{"formula": "hydroxylated monoclinic HfO2(-111), with 2.3 terminal OH and 2.3 bridging OH per nm²", "case": "surface O atom (bonded to 2 H and Hf; 0.2 Å above the adsorbate-free surface's top heavy atom) beside intact adsorbed TiI4, coverage 0.76 per nm²", "xc": "PBEsol ΔSCF on r²SCAN+rVV10 geometries", "remark": "its lab check passed, but had no case like this; a bond of the surface opens", "O 1s BE (vs. E_vac of the adsorbate-free surface, one-point calibration to experiment) [eV]": 539.05, "oxygen 1s core-electron binding energy shift (ΔCEBE) from the same level in the substrate [eV]": 3.70}
{"formula": "(-111)-oriented monoclinic ZrO2 after surface hydroxylation (4.5 × 10¹⁴ OH/cm² in bridging sites)", "case": "surface O atom (bonded to H and Zr; 0.4 Å above the adsorbate-free surface's top heavy atom) beside intact adsorbed SiMe3(OMe), coverage 0.75 per nm²", "xc": "HSE06 ΔSCF on r²SCAN+rVV10 geometries", "remark": "its lab check passed, but had no case like this; a bond of the surface opens", "O 1s BE (vs. E_vac of the adsorbate-free surface, one-point calibration to experiment) [eV]": 535.29, "oxygen 1s core-electron binding energy shift (ΔCEBE) from the same level in the substrate [eV]": 0.65}
{"formula": "hydroxylated α-Al2O3(0001), with 15.3 bridging OH per nm²", "case": "surface O atom (bonded to H, and to Mo of the adsorbate; donating an H bond to O; 0.9 Å above the adsorbate-free surface's top heavy atom) beside reacted MoCl5 (turned into Cl5HMoO (with OH from the slab, with no bond to the surface)), coverage 0.73 per nm²", "xc": "HSE06 ΔSCF on r²SCAN+rVV10 geometries", "remark": "its lab check passed, but had no case like this; other products may be lower", "O 1s BE (vs. E_vac of the adsorbate-free surface, one-point calibration to experiment) [eV]": 535.47, "oxygen 1s core-electron binding energy shift (ΔCEBE) from the same level in the substrate [eV]": 1.31}
{"formula": "a-SiO2 with OH coverage of 4.1 nm⁻²", "case": "surface O atom (bonded to Si, and to Nb of the adsorbate; level with the adsorbate-free surface's top heavy atom; one of 2 alike) beside the adsorbed product of the step O-H* + O-NbCl4* → (O)2NbCl3* + HCl (earlier: NbCl5 binds at O-H and loses Cl as HCl), coverage 0.69 per nm²", "xc": "HSE06 ΔSCF on r²SCAN+rVV10 geometries", "remark": "its lab check passed, but had no case like this; one small patch, and a learned potential made the glass; the surface is metastable, as it has a lower form; the product may have lower forms", "O 1s BE (vs. E_vac of the adsorbate-free surface, one-point calibration to experiment) [eV]": 537.55, "oxygen 1s core-electron binding energy shift (ΔCEBE) from the same level in the substrate [eV]": -0.62}